Computed values

Calculations on a B atom occupying a Si lattice site in α-quartz SiO₂ (net spin moment: 2 μB for charge +1, 1 μB for charge 0, metastable defect configuration for charge 0) with DFT-HSE06 (remark: the same atoms are lower as another defect) yield a mass-weighted displacement ΔQ between the charge states (+1/0) of 2.89 amu^½ Å and a largest displacement of an atom between the charge states (+1/0) of 0.35 Å.